At the r2SCAN+rVV10 level, COS adsorbed on hydroxylated monoclinic ZrO2(-111), with 4.5 bridging OH per nm² (coverage 0.75 per nm², intact) (remark: not checked against measurements; a bond of the surface opens) shows an adsorption energy (negative if bound) of -1.16 eV.

According to PBEsol ΔSCF on r2SCAN+rVV10 geometries, GaAs(100)-(2×2), ending in As dimers with one H each (remark: its lab check passed, but had no case like this; its calibration, in a metal, may not carry over) has a Ga 2p3/2 core-level binding energy of an interior atom about 6 Å below the surface (relative to vacuum, calibrated against one experimental peak) of 1121.33 eV and an As 3d5/2 core-level binding energy of an interior atom about 6 Å below the surface (relative to vacuum, calibrated against one experimental peak) of 45.55 eV.

According to r2SCAN, HfO₂ in P2₁/c, monoclinic (baddeleyite phase, a < b < c, β = 100°, under hydrostatic tensile stress) has an interatomic distance of the most elongated Hf-O neighbor pair at 3% average linear strain of 2.485 Å.

According to PBEsol + Boltzmann transport, thin Si₃N₄ layer, melted and quenched, on top of an hcp-Ru(10-10) surface (coverage 46 atoms/nm², average of 2 configurations, top two substrate layers 0.78 Å apart as cut, 92 Å² surface cell) (remark: the same calculation in r2SCAN missed its lab check; a learned potential made the layer) has a diffusivity of surface scattering, 1 - p (0 if perfectly specular) of 0.800, a resistivity increase due to surface scattering times film thickness, per surface, for thick films, averaged over the direction of current flow of 5.43 μΩ cm nm, an excess resistivity × film thickness per surface, thick-film limit, for current flow along [1-210] of 7.27 μΩ cm nm and an excess resistivity × film thickness per surface, thick-film limit, for current flow along [0001] of 3.59 μΩ cm nm.

According to r2SCAN, Ta-doped polar orthorhombic (Pca2_1) HfO₂ with Ta on 12.5% of the cation sites and compensating vacancies on 3.12% of the cation sites (mechanically free, single SQS configuration Hf₂₇Ta₄O₆₄, uniform polarization flip, spacer layers turn polar and polar layers turn into spacers) (remark: the same calculation in r2SCAN+rVV10 missed its lab check; real films switch at far lower fields) has an intrinsic coercive field from max. dE/dP along the path, forward switching of 13.9 MV/cm and an intrinsic coercive field for backward switching, from the steepest slope of the energy path of 24.0 MV/cm.

At the transition-state theory on rev-vdW-DF2//r2SCAN+rVV10 level, the reaction SiH3(NiPr2) → SiH3* + NiPr2* (SiH3(NiPr2) = (diisopropylamino)silane) at a full inhibitor layer of butanethiol (bound by BuSH → C4H9S* + ½ H2; 5.9 per nm²) on bare Mo(110) surface (1.54 nm² periodic slab, gas held at 10 Pa) (remark: not checked against measurements; a structure isn't fully relaxed; from a constrained structure, not a true saddle; the final products' energy is unknown; the inhibitors move aside, over an unknown barrier; with estimated vibrations) shows a log10 of the net rate per site in s⁻¹ at 150 °C, ignoring competing reactions of -70.7, a log10 of the net rate per site in s⁻¹ at 250 °C, ignoring competing reactions of -57.6 and a log10 of the net rate per site in s⁻¹ at 350 °C, ignoring competing reactions of -48.5.

According to HSE06 on r2SCAN geometries, an In atom (bonded to 6 O at 2.12 to 2.36 Å) in amorphous In₂O₃ (non-defective cell, melt-quench realization 4) (remark: such values missed their lab check, which had only other elements; a learned potential made the glass) has a C_Q(¹¹⁵In) of 210 MHz.

At the ωB97M-V without VV10//ωB97X-D3(BJ) level, gaseous Os(OH)3 (name: trihydroxoosmium) shows a total dipole moment of 1.28 D.

According to LAK on r2SCAN geometries, an O atom (bonded to 1 In, 1 Ga and 1 Zn; 2.57 Å from the defect) at an O vacancy holding one H (charge -1; as H on metal; the missing O was bonded to 2 In, 1 Ga and 1 Zn; nearest metals Ga at 1.8 Å, Zn at 1.9 Å, In at 2.3 Å, In at 3.5 Å and In at 3.6 Å) in amorphous InGaZnO₄ generated with a cooling rate of 270 K/ps (remark: such values missed their lab check; a learned potential made the glass; metals trap two of the electrons, and in HSE06 such forms are almost never as stable as charge +1; includes a lasting rearrangement of the glass) has a ¹⁷O quadrupole coupling C_Q (eQV_zz/h) of 4.70 MHz.

According to r2SCAN+rVV10//rev-vdW-DF2, MoO(NH₃)* → MoO(NH₂)* + H* on the Mo/N-terminated β-Mo₂N(001) surface (remark: the same calculation in rev-vdW-DF2 missed its lab check) has an ETS − EIS, with the adsorbed reactant as initial state of 0.44 eV.

At the r2SCAN-D4//ωB97X-D3(BJ) level, the homogeneous gas reaction in which PtCl₂(CO) oxidatively adds SiH₂Cl₂ to afford Pt(SiH₂Cl)Cl₃(CO) (remark: the same calculation in ωB97M-V missed its lab check on activation energies; part of the path wasn't followed, so the barrier may be higher) shows a relative enthalpy ΔH of the singlet TS at 298 K (separated reactants as zero) of -21.2 kJ mol⁻¹.

At the HSE06-D3//r2SCAN+rVV10 level, clean alpha-phase Al₂O₃(0001) substrate after HfI₄ adsorption (coverage 0.73 per nm², reacted: split into HfI3 (on Al and O) and I (on Al), 1 Hf-I bond opened) (remark: not checked against measurements; other products may be lower) shows a reactive adsorption energy from the gas (negative if exothermic) of -5.88 eV.

According to scalar-relativistic MP2, a free pair of neutral vanadium and bismuth atoms (b = 0 trajectory on the lowest electronic state found, as a function of relative translational energy) (remark: not checked against measurements) has a r_min(E = 1000 eV) of 0.657 Å and a r_min(E = 3000 eV) of 0.4709 Å.

At the PBEsol level, Pd_4/W₂N(001), tetragonal β-Mo₂N prototype, unterminated (most favorable stacked or standing-up configuration) (remark: the surface is metastable, as it has a lower form) shows a minimum intra-cluster Pd-Pd bond length of 2.58 Å, a min. distance to a surface nitrogen atom of 2.14 Å, a Σq_Bader over the cluster atoms of -0.96 e, a net spin magnetization of the cluster by Hirshfeld partitioning of 0.0 μ_B and an adhesion energy from a single-point free-cluster reference at the supported geometry (positive if bound) of 8.95 eV.

According to HISS, O vacancy with added N near the amorphous Al₂O₃/amorphous InGaZnO₄ interface (2.5 Å into the a-InGaZnO₄ from interface 2) (remark: one site in one model; a nearby site is lower; a lower state of another sort isn't counted; a lower structure may be missing; includes a wider rearrangement of the stack; an unsure charge correction; not checked against measurements) has a reaction energy for defect passivation using N₂ molecules as source or sink of atoms, Fermi level at the middle of the amorphous InGaZnO₄ band gap (exothermic negative) of 0.62 eV and a reaction energy for passivating the defect with NH₃ and liberating 3/2 H₂, Fermi level at the middle of the amorphous InGaZnO₄ band gap (exothermic negative) of 1.84 eV.

At the r2SCAN+rVV10 level, the etch step (*O)SiF3 + HCOOH(g) → *OH + SiF3(OCHO)(g) (HCOOH breaking the last Si-O back bond; once the site has reacted with 2 HF) on amorphous SiO₂ with a surface OH density of 4.1 nm⁻² (surface Si with pre-reaction bonds to F of 1.56, 1.57 and 1.57 Å and to O of 1.60 Å, of which the 1.60 Å one breaks, lateral cell area 1.45 nm²) (remark: this method missed its lab check on barriers; a better way to the gas may need less; a higher saddle may lie on the way; one patch of a glass that a learned potential made; one site of one small amorphous model; the saddle covers only a later part of the step; the surface is metastable, as it has a lower form) shows a maximum energy increase from any state to any later state along the reaction path, counting desorption of 1.30 eV.